DFT results

At the r2SCAN meta-GGA level, tetragonal LaFe2SiP (I4mm) shows a resistivity–mean free path product along the worst axis of 42.6 ×10⁻¹⁶ Ω m².
At the r2SCAN meta-GGA level, CaAu6Al4 (P-6m2) shows a resistivity–mean free path product along the worst axis of 15.2 ×10⁻¹⁶ Ω m².
At the r2SCAN meta-GGA level, orthorhombic LaYAg4 (Cmmm) shows a resistivity–mean free path product along the worst axis of 20.5 ×10⁻¹⁶ Ω m².
At the r²SCAN+rVV10 level, tetragonal LaCoSi (P4/nmm) shows a resistivity–mean free path product along the worst axis of 56.2 ×10⁻¹⁶ Ω m².